Calculated properties

r²SCAN+rVV10 run on Sn4GeS6 (space group #9) finished: average Bader volume of Sn = 27.0 Å^3, average Bader volume of Ge = 12.4 Å^3, average Bader volume of S = 30.5 Å^3
r2SCAN run on lanthanum iridium indium germanide La3IrIn3Ge2 (space group #189) finished: average Bader volume of La = 23.3 Å^3, average Bader volume of Ir = 26.5 Å^3, average Bader volume of In = 22.7 Å^3, average Bader volume of Ge = 28.5 Å^3
r²SCAN+rVV10 run on La2GeSe (space group C2/c) finished: average Bader volume of La = 23.7 Å^3, average Bader volume of Ge = 36.7 Å^3, average Bader volume of Se = 34.2 Å^3
r2SCAN run on La-Cu-Au compound La2CuAu3 (space group #25) finished: average Bader volume of La = 21.9 Å^3, average Bader volume of Cu = 18.2 Å^3, average Bader volume of Au = 26.4 Å^3
r2SCAN run on Ba2AlTeO6 (space group R-3m) finished: average Bader volume of Ba = 22.7 Å^3, average Bader volume of Al = 3.4 Å^3, average Bader volume of Te = 10.5 Å^3, average Bader volume of O = 13.8 Å^3
r2SCAN run on Mg-Ga-Al compound Mg5Ga12Al2 (space group #12) finished: average Bader volume of Mg = 7.5 Å^3, average Bader volume of Ga = 24.0 Å^3, average Bader volume of Al = 14.3 Å^3
r²SCAN+rVV10 run on Ba2ZnSbTe5 (space group #36) finished: average Bader volume of Ba = 28.4 Å^3, average Bader volume of Zn = 19.6 Å^3, average Bader volume of Sb = 26.1 Å^3, average Bader volume of Te = 42.5 Å^3
r²SCAN+rVV10 run on C10H17N3O6 (space group #2) finished: average Bader volume of C = 9.3 Å^3, average Bader volume of H = 5.5 Å^3, average Bader volume of O = 16.8 Å^3, average Bader volume of N = 7.1 Å^3
r2SCAN run on Mg-Co-Zn compound MgCoZn2 (space group #139) finished: average Bader volume of Mg = 5.3 Å^3, average Bader volume of Co = 17.2 Å^3, average Bader volume of Zn = 16.2 Å^3
r²SCAN+U run on Mn4(PO4)3 (space group #9) finished: average Bader volume of Mn = 10.2 Å^3, average Bader volume of P = 2.8 Å^3, average Bader volume of O = 14.1 Å^3
r2SCAN run on strontium calcium molybdenum oxide Sr2CaMoO6 (space group #12) finished: average Bader volume of Sr = 16.9 Å^3, average Bader volume of Ca = 10.9 Å^3, average Bader volume of Mo = 8.3 Å^3, average Bader volume of O = 14.2 Å^3
r²SCAN+rVV10 run on cesium thallium indium iodide CsTl2In3I6 (space group #12) finished: average Bader volume of Cs = 37.9 Å^3, average Bader volume of Tl = 32.6 Å^3, average Bader volume of In = 31.9 Å^3, average Bader volume of I = 47.9 Å^3
r2SCAN run on Zn-In-Ga compound Zn3InGa3 (space group #194) finished: average Bader volume of Zn = 16.4 Å^3, average Bader volume of In = 22.1 Å^3, average Bader volume of Ga = 18.6 Å^3
r²SCAN+rVV10 run on C7H7AsO4 (space group #14) finished: average Bader volume of C = 10.5 Å^3, average Bader volume of H = 4.3 Å^3, average Bader volume of As = 18.1 Å^3, average Bader volume of O = 16.4 Å^3
r2SCAN run on calcium rhodium germanide Ca2Rh12Ge7 (space group #174) finished: average Bader volume of Ca = 12.8 Å^3, average Bader volume of Rh = 17.1 Å^3, average Bader volume of Ge = 13.8 Å^3
r²SCAN+U run on FeTcF6 (space group P-1) finished: average Bader volume of Fe = 9.5 Å^3, average Bader volume of Tc = 10.4 Å^3, average Bader volume of F = 14.2 Å^3
r²SCAN+rVV10 run on C24H44Cu2O10 (space group #2) finished: average Bader volume of Cu = 9.1 Å^3, average Bader volume of H = 7.2 Å^3, average Bader volume of C = 8.0 Å^3, average Bader volume of O = 14.6 Å^3
r2SCAN run on Co-Pd-Sn compound CoPd2Sn6 (space group #14) finished: average Bader volume of Co = 14.2 Å^3, average Bader volume of Pd = 20.4 Å^3, average Bader volume of Sn = 22.7 Å^3
r2SCAN run on Ti2CdC MAX phase finished: average Bader volume of Ti = 10.6 Å^3, average Bader volume of Cd = 25.1 Å^3, average Bader volume of C = 13.5 Å^3
r²SCAN+rVV10 run on silver mercury tin iodide Ag2HgSnI6 (space group #1) finished: average Bader volume of Ag = 22.5 Å^3, average Bader volume of Hg = 26.8 Å^3, average Bader volume of Sn = 25.8 Å^3, average Bader volume of I = 44.7 Å^3
r2SCAN run on NiRhCu4 (space group P4/mmm) finished: average Bader volume of Ni = 11.3 Å^3, average Bader volume of Rh = 14.7 Å^3, average Bader volume of Cu = 11.1 Å^3
r2SCAN run on InGeSbO6 (space group #102) finished: average Bader volume of In = 11.0 Å^3, average Bader volume of Ge = 6.2 Å^3, average Bader volume of Sb = 9.1 Å^3, average Bader volume of O = 12.4 Å^3
r2SCAN run on Mg-Pd-Bi compound Mg3Pd4Bi (space group #166) finished: average Bader volume of Mg = 5.7 Å^3, average Bader volume of Pd = 24.0 Å^3, average Bader volume of Bi = 23.0 Å^3
r²SCAN+rVV10 run on cesium lanthanum bismuth selenide Cs3La2BiSe6 (space group #12) finished: average Bader volume of Cs = 38.7 Å^3, average Bader volume of La = 22.5 Å^3, average Bader volume of Bi = 24.6 Å^3, average Bader volume of Se = 39.0 Å^3